DFT results

Within r2SCAN+rVV10, the band of the antisymmetric Si-Cl stretch of Cl bonded to Si (one mode per cell) at the reacting site after the step SiH2Cl2(g) → SiHCl2* + H* (at the two atoms of one dimer (bare Si and bare Ge)) on clean Si(001)-2×1 (2.4 nm² cell) (remark: not checked against measurements; this method's intensities are noisy on Si and Ge, and weak ones by twofold or more; the product may have lower forms) is found to have an out-of-plane IR intensity per cell of 1.0 km/mol.

Within rev-vdW-DF2, the band of the umbrella of CH3 bonded to O (2 modes per cell) at the reacting site after the step O-H* + SiPh(OMe)3 → O-SiPh(OMe)2* + MeOH on OH-terminated amorphous SiO2 (4.1 OH nm⁻²) (1.5 nm² cell) (remark: not checked against measurements; one small patch, and a learned potential made the glass; the product may have lower forms) is found to have an out-of-plane IR intensity per cell of 0.2 km/mol.